DFT results

rhombohedral MnNiGe2O6 (#148) by r2SCAN+U => D_calc 5.86 g/cm^3, energy relative to the most stable decomposition products 15 meV per atom
trigonal Sc4Hg2N3 (#164) by DFT (r2SCAN) => D_calc 7.75 g/cm^3, energy relative to the most stable decomposition products 15 meV per atom, cohesive energy 5.05 eV atom⁻¹, DOS at EF 0.28 per eV per atom
tetragonal Ni4Co4Sc5Si2 (#88) by DFT (r2SCAN) => D_calc 6.09 g/cm^3, energy relative to the most stable decomposition products 47 meV per atom, cohesive energy 5.01 eV atom⁻¹, DOS at EF 0.63 per eV per atom
CsHf12In3Bi3 (C2/m) by r2SCAN+rVV10 => D_calc 11.54 g/cm^3, energy relative to the most stable decomposition products 3 meV per atom, cohesive energy 5.34 eV atom⁻¹, DOS at EF 0.67 per eV per atom
orthorhombic Ni6TaZr5 (#38) by DFT (r2SCAN) => D_calc 8.46 g/cm^3, energy relative to the most stable decomposition products 25 meV per atom, cohesive energy 5.76 eV atom⁻¹, DOS at EF 0.57 per eV per atom
orthorhombic CrZnO4 (#63) by r2SCAN+rVV10 => D_calc 4.28 g/cm^3, energy relative to the most stable decomposition products -59 meV per atom, cohesive energy 4.59 eV atom⁻¹
orthorhombic Zn2CuCa2SrSi3 (#63) by DFT (LDA) => D_calc 4.04 g/cm^3, energy relative to the most stable decomposition products 20 meV per atom, DOS at EF 0.20 per eV per atom
monoclinic Ta3O (#12) by DFT (r2SCAN) => D_calc 15.85 g/cm^3, energy relative to the most stable decomposition products 126 meV per atom, cohesive energy 7.65 eV atom⁻¹, DOS at EF 0.37 per eV per atom
monoclinic WCu2O4 (#5) by DFT (r2SCAN) => D_calc 7.06 g/cm^3, energy relative to the most stable decomposition products 30 meV per atom, cohesive energy 5.39 eV atom⁻¹
cubic V2Al3Pr3O12 (#230) by hybrid DFT (HSE06) => D_calc 5.44 g/cm^3, energy relative to the most stable decomposition products 11 meV per atom
TiRu7O16 (Immm) by DFT (r2SCAN) => D_calc 6.65 g/cm^3, energy relative to the most stable decomposition products 22 meV per atom, cohesive energy 5.36 eV atom⁻¹, DOS at EF 0.31 per eV per atom
tetragonal MgF2 (#141) by r2SCAN+rVV10 => D_calc 2.91 g/cm^3, energy relative to the most stable decomposition products 49 meV per atom, cohesive energy 5.02 eV atom⁻¹; vs experimental value: MgF2 (P42/mnm): cohesive energy = 4.91 eV per atom (heats of formation); MgF2 (sellaite, P42/mnm): density = 3.15 g/cm³ (given as specific gravity)
cubic La3NaGeS3 (#214) by r2SCAN+rVV10 => D_calc 4.70 g/cm^3, energy relative to the most stable decomposition products 24 meV per atom, cohesive energy 5.31 eV atom⁻¹
monoclinic Ta3Ca2KO10 (#4) by DFT (r2SCAN) => D_calc 6.61 g/cm^3, energy relative to the most stable decomposition products 20 meV per atom, cohesive energy 6.76 eV atom⁻¹
clathrate-I Ge15P8Te4 by DFT (PBEsol) => D_calc 5.58 g/cm^3, energy relative to the most stable decomposition products 24 meV per atom
rhombohedral Cu2TeI (#160) by rev-vdW-DF2 => D_calc 6.01 g/cm^3, energy relative to the most stable decomposition products 39 meV per atom, DOS at EF 0.49 per eV per atom